Calculated properties

MgGeP2 in I-42d, Rh substituting for Mg, 25% Rh; LDA; calculated maximum gap around the Fermi energy 0.282 eV; calculated E_LUMO − E_HOMO 0.000 eV; vs measured: undoped MgGeP2 (sphalerite, F-43m): band gap = 2.0 eV